the reaction N2O* → NO* + N* on Mo(110) precovered with 1.7 C6H6 per nm², 1.75 nm² cell / r2SCAN+rVV10//rev-vdW-DF2 (remark: the same calculation in rev-vdW-DF2 missed its lab check on clean surfaces' barriers; the barrier may be too high, as the path starts above the reactants' lowest state; the layer rearranges into a higher form than its reference, and a lower one may exist; a lower path, on which other bonds change too, may exist) / reverse activation barrier from the separately adsorbed products: 3.19 eV / energy of the transition state relative to the gas-phase reactant: -2.41 eV
Si₃H₈* → SiH₃SiH₂SiH₂* + H* on Ru/Si-terminated CsCl-type RuSi(110) with 7.2 Cl/nm² preadsorbed, 0.97 nm² of surface per periodic cell / optB88-vdW//rev-vdW-DF2 (remark: the same calculation in rev-vdW-DF2 missed its lab check on clean surfaces' barriers; the surface itself rearranges; the layer rearranges into a higher form than its reference, and a lower one may exist; the barrier may be too high, as the path starts above the reactants' lowest state; the saddle has no imaginary mode on a rigid slab; the saddle is mainly another motion than the bond's breaking) / reverse activation barrier from the separately adsorbed products: 0.10 eV